First-principles data

monoclinic HfO2 [P2_1/c], Zr_{Hf} center, net spin 0 μB at charge 0 and 1 μB at charge -1 | DD-r²SCAN (remark: the host also self-traps holes; such values missed their lab check) | emission bandwidth at 0 K for hole capture by a center of charge -1 0.55 eV